## Σ = 9 (221)[1$\bar{1}$0] symmetrical tilt boundary in fcc Ag, pulled along its normal at 0 K with the lateral lattice held, 80-site bicrystal 5.8 Å across at its narrowest with boundaries 14 Å apart, 450 eV cutoff, strain counted from the clean bicrystal's length
r²SCAN results
length of the Ag–Ag bond that lengthens most under the load, at 0% strain: 2.83 Å
radius of the largest cavity at a strain of 0%, from its centre to the nearest nucleus: 2.2 Å